{"compound": "H-terminated Si(111) (one H per surface Si atom)", "system": "reaction Si-H* + AlMe2(OiPr) → Si-AlMe(OiPr)* + CH4 (ligand exchange on a hydrogen-ended surface), simulation cell of area 1.15 nm²", "method": "r2SCAN+rVV10", "final length of the Al-Si bond formed in the reaction [Å]": 2.44}